Pt6Cu8SnPb (No. 2) by HISS (remark: doubtful: it includes the strain energy of another functional's geometry) => mixing energy relative to Pt3Cu4Sn and Pt3Cu4Pb in the C2/m structure 1.080 meV per atom